At the DFT-LDA level, WSSe bilayer on the AbA BcB-to-AbA CaC sliding path, upper layer S-W-Se and lower layer Se-W-S (bottom to top) (P = 4 GPa along the layer normal, ABC notation starting at the bottom, uppercase for anion sites) (remark: the same calculation in r2SCAN+rVV10 missed its lab check) shows a FK-model width of a shear domain boundary of 2.46 nm. According to optB86b-vdW, a bilayer of GaSe-type In2SeTe (Se-In-In-Te from the bottom) on GaSe-type In2SeTe (Te-In-In-Se from the bottom) sliding from AbbA BccB to AbbA CaaC stacking (sites lettered from the bottom, anions in capitals) (remark: the same calculation in r2SCAN+rVV10 missed its lab check; sensitive to the choice of valence shells) has a FK-model width of a shear domain boundary of 3.01 nm. At the r²SCAN+rVV10 level, parallel bilayer WSi2N4, AbBcBbA BcCaCcB → AbBcBbA CaAbAaC sliding (-2% in-plane biaxial strain, sites labeled bottom to top, uppercase for anions and lowercase for cations) (remark: this method missed its lab check) shows a FK-model width of a shear domain boundary of 7.91 nm.